rhombohedral SrBa2SbO6 (R-3, #148)
functional: r2SCAN
net magnetic moment: 0.10 μB/atom

cubic Co22B6Sb (Fm-3m, #225)
functional: r2SCAN
net magnetic moment: 1.15 μB/atom